4H-carborundum, Pb(Si) defect, 4H polytype, Si(h) site, q = 0; GGA-PBEsol (remark: from a small supercell, whose images affect the defect strongly); Pb-C bond length (3 nearest C atoms) 2.13 Å; harmonic lead–carbon stretch constant for the 3 closest carbon atoms 12.1 eV/Å²; d(Pb–C) for the 4th nearest C atom 2.15 Å; spring constant along the line from lead to the 4th closest carbon atom 11.1 eV/Å²
alpha-quartz germanium(IV) oxide, interstitial hydrogen (H(i)) diffusion, path: the lowest for long-range travel, charge +1; r²SCAN (remark: a rival form or path lies close; not checked against measurements); energy barrier to migration with the cell volume changed hydrostatically by -1.5% 0.277 eV; energy barrier to migration with the cell volume changed hydrostatically by +1.5% 0.310 eV; migration barrier Em (ε_biaxial = -2%, (001) plane) 0.252 eV; migration barrier Em (ε_biaxial = +2%, (001) plane) 0.353 eV; minimum hopping barrier among orientations at ε = -1% under uniaxial stress σ ∥ [100] 0.275 eV; minimum hopping barrier among orientations at ε = +1% under uniaxial stress σ ∥ [100] 0.298 eV
reaction Mo(CH2CHCH2)Cp(CO)2(g) + 3 CH3CH2OH(g) → Mo(s) + 8/3 CH3CHCH2(g) + 3 CH3CHO(g) + 2 CO(g); optB88-vdW//rev-vdW-DF2 (remark: this method missed its lab check, putting depositions too far uphill); electronic contribution to the reaction energy 3.03 eV; reaction free energy at 200 °C with each gas at 1 bar -0.47 eV; reaction free energy at 300 °C with each gas at 1 bar -1.11 eV; reaction free energy at 400 °C with each gas at 1 bar -1.75 eV
180° domain wall parallel to (31-40) in AlN (wurtzite, P6_3mc), at -1% biaxial strain transverse to the polar axis, IDB* domain wall, kink-to-kink distance 3½ cells, step carried by the kinks already present; r2SCAN+rVV10; Al mean bond length (domain interior) 1.879 Å; ⟨d(Al)⟩ at the DW 1.872 Å; mean Al bond length at the transition state for domain-wall motion 1.870 Å
pseudomorphic Pt on clean TaC(100); r2SCAN+rVV10; pseudomorphic strain of the layer relative to its own face-centred cubic (100) plane (positive when stretched) 13.4 %; biaxial misfit strain relative to bcc (100) at equal atomic volume (tensile positive) 1.1 %
InGaZnO4 in the amorphous phase, Ga atom (bonded to 4 O; 3.25 Å from the defect) at interstitial H (charge +1; as a hydroxyl; nearest metals Zn at 2.4 Å, Zn at 2.5 Å, Zn at 2.6 Å, In at 2.7 Å and Zn at 2.9 Å); r²SCAN (remark: not checked against measurements; a learned potential made the glass; includes a lasting rearrangement of the glass; without the cell's charged background, about 0.2 eV higher per unit of positive charge; with the core hole its sign may differ); initial-state Ga 1s binding energy relative to the average for gallium in the defect-free film -0.08 eV; Ga 1s binding energy shift in the initial-state approximation, relative to the same atom without the defect 0.15 eV
amorphous In-Ga-Zn oxide (In:Ga:Zn = 1:1:2), Ga atom (bonded to 4 O at 1.84 to 1.88 Å), defect-free, quenched sample 4; r2SCAN with semicore states (remark: such values missed their lab check; a learned potential made the glass); nuclear quadrupole coupling constant C_Q of ⁷¹Ga -11.8 MHz
interstitial oxygen in amorphous indium zinc oxide (In:Zn = 2:1), where, in charge state 0, a peroxide bond joins an O with 2.17 and 2.18 Å bonds to In and an O with 2.14 and 2.26 Å bonds to In, EF at the conduction band bottom, referenced to half the energy of O2; r²SCAN (remark: a learned potential made the glass; not checked against measurements, and a related check on crystals missed; one site in one model); formation energy of the defect in the 0 charge state 0.68 eV; formation energy of the defect in the -2 charge state -0.22 eV
a-InGaZnO (In:Ga:Zn = 1:3:6), O atom (bonded to 1 In and 3 Zn; 3.40 Å from the defect) at an O vacancy holding one H (charge +1; as H on metal; the missing O was bonded to 1 In, 1 Ga and 2 Zn; nearest metals Ga at 1.9 Å, Zn at 2.0 Å, Zn at 2.4 Å, In at 2.8 Å and Zn at 3.6 Å); r²SCAN (remark: not checked against measurements; a learned potential made the glass; without the cell's charged background, about 0.2 eV higher per unit of positive charge; with the core hole its sign may differ); initial-state O 1s binding energy relative to the average for oxygen in the defect-free film 0.61 eV; O 1s binding energy shift in the initial-state approximation, relative to the same atom without the defect 0.14 eV
HfCp(NMe2)3 adsorbed on TiN(111), with a full layer of O in the places of the next N, and H on one O in three, associative (non-dissociative) adsorption at 0.62 nm⁻²; r2SCAN+rVV10 (remark: an idealized termination; at best metastable, as a reacted form is lower in r2SCAN+rVV10); distortion energy of the surface on adsorption 0.01 eV; energy cost of distorting the adsorbate from its free geometry to its adsorbed geometry 0.05 eV; ΔE_int of the deformed adsorbate and slab -1.06 eV; nonlocal correlation contribution to the adsorption energy (dispersion) -0.66 eV
gas-phase reaction Ge(OSiMe3)4 → Ge(OSiMe3)3 + OSiMe3; ωB97M-V//PBE0-D3(BJ) (remark: not checked against measurements); enthalpy of bond dissociation at 298 K 466.6 kJ/mol; Gibbs energy change on reaction at 298 K and 1 bar 406 kJ/mol; Gibbs energy change on reaction at 500 K and 1 bar 362 kJ/mol; Gibbs energy change on reaction at 700 K and 1 bar 318 kJ/mol
aqueous conversion of [Co(NH3)(H2O)5]³⁺ (octahedral, singlet) to [Co(NH3)(H2O)5]³⁺ (octahedral, quintet); r2SCAN-D4/SMD//B3LYP-D4 with no outer waters (remark: not checked against measurements); ΔG⦵ at 25 °C 58.1 kJ/mol
the reaction SiH4* → SiH3* + H* on Si-terminated C54-TiSi2(111) precovered with 3.7 N(CH3)2 per nm², 1.36 nm² cell; rev-vdW-DF2 (remark: this method missed its lab check on clean surfaces' barriers; the barrier may be far too high, as the top wasn't joined to the reactant; no saddle, as the path falls straight to the products); E_max(proposed path) − E(separately adsorbed products) 0.82 eV; barrier along the proposed path, relative to the gas-phase reactant 0.25 eV
the aqueous cleavage of the W-O bond of WO2(OH)-OWO2OH (a cluster model of WO3) by acetic acid, 3 further explicit waters, etchant at 1 mol/L, an alternative to the lowest path found, a path on which the metal first binds the new group; ωB97M-V/C-PCM//B3LYP-D4 (remark: this method missed its lab check; the metal has fewer neighbors than in many solids, so may react far more easily than its film; the metal may hold too few waters; ωB97M-V's barriers on metals are below measured ones; forms with a further bridge, which can be much lower, were left out); Δ‡G at 25 °C (greatest increase from the reactants or any preceding local minimum) 65.2 kJ/mol
the gas-phase reaction SiCl3CH3 → SiCl2CH3 + Cl; optB88-vdW//PBE0-D3(BJ) (remark: not checked against measurements); ΔHr(T = 298 K) 445.0 kJ/mol
MgAl2O4 spinel (Fd-3m), Co on Mg's site; DD-RSH-CAM (remark: less sure for a partly filled d or f shell; the host's gap may be too wide; this method missed its lab check); donor level (1+/0) above Ev 3.13 eV; donor level (1+/0) below Ec 6.10 eV